Computed values

| compound | system | theory | shortest F-Rh distance from the solute [Å] | Bader charge of the F solute [e] | Voronoi volume of the F solute [Å³] |
|---|---|---|---|---|---|
| F at the Σ7 (321)[-111] symmetric tilt grain boundary in fcc Rh | most stable site, one solute atom per 0.81 nm² | r2SCAN | 2.26 | -0.69 | 14.6 |